Calculated properties

wurtzite AlN co-doped with In (4.17% of cation sites) and Lu (4.17% of cation sites), stress-free, one quasi-random Al44In2Lu2N48 cell; DFT-r2SCAN; open-circuit longitudinal sound velocity along the c axis: 9.84 km/s
AlN (wurtzite), In content 33.3% of cation sites, (0001) film at -2% biaxial strain, one quasi-random Al32In16N48 cell; DFT (LDA) (remark: not checked against measurements); open-circuit longitudinal sound velocity along the c axis: 8.71 km/s
wurtzite-type Al0.75Sc0.25N substituted with zinc on 12.5% of the cation sites and compensating nitrogen vacancies on 4.17% of the nitrogen sites, stress-free, one quasi-random Al30Sc12Zn6N46 cell; DFT-r2SCAN; open-circuit longitudinal sound velocity along the c axis: 8.30 km/s
wurtzite AlN co-doped with Mg (16.7% of cation sites) and Hf (16.7% of cation sites), (0001) film at +1% biaxial strain, one quasi-random Al32Mg8Hf8N48 cell; DFT-r2SCAN (remark: not checked against measurements); open-circuit longitudinal sound velocity along the c axis: 7.55 km/s